Computed values

At the PBEsol (partly with r2SCAN force constants) + T-matrix and Boltzmann transport level, Ta on Ga's site in β-Ga2O3 [C2/m] (octahedral Ga site, charge +2, no free-carrier scattering, 1e20 defects/cm³, averaged over directions) (remark: the same calculation in r2SCAN missed its lab check on dopants that give free carriers; the defect's scattering is probably a little low; probably a little high, from the phonon mesh) shows a loss of lattice thermal conductivity (LTC) at 300 K of 27 % and an increase in inverse thermal conductivity at 300 K of 21 m K/kW.